{"formula": "zincblende gallium phosphide", "sg": "F-43m, cubic", "case": "S-O pair (S_{P}–O_{P}), charge +1, spin 1/2, about Cs symmetry, nucleus: P with 4 Ga at 2.36 to 2.37 Å, 9.81 Å from the atom with the most spin", "xc": "DFT-HSE06", "remark": "this charge is never the stable one; the isotropic part lacks core polarization", "³¹P HFC Axx (principal value of smallest magnitude) [MHz]": 5.26, "³¹P hyperfine parameter Ayy (principal value of intermediate magnitude) [MHz]": 5.33, "largest-magnitude eigenvalue of A(³¹P) [MHz]": 8.73}
{"formula": "zincblende indium phosphide", "case": "H-vacancy pair (Hᵢ–V_{In}), charge -1, spin 1/2, about Cs symmetry, nucleus: P with 3 In at 2.56 Å, with the most spin", "xc": "DFT-HSE06", "remark": "the isotropic part lacks core polarization", "³¹P HFC Axx (principal value of smallest magnitude) [MHz]": 22.4, "³¹P hyperfine parameter Ayy (principal value of intermediate magnitude) [MHz]": 23.1, "largest-magnitude eigenvalue of A(³¹P) [MHz]": 738}